{"compound": "LaMn2Si2", "space_group": "I4/mmm", "system": "(101) surface, 3.7 Å film", "method": "GGA-PBEsol", "γ_surf [J m⁻²]": 2.00}
{"compound": "FeCo", "space_group": "Cmmm", "system": "(100) facet, 5.6 Å film", "method": "WC", "remark": "doubtful: it includes the strain energy of another functional's geometry", "γ_surf [J m⁻²]": 3.62}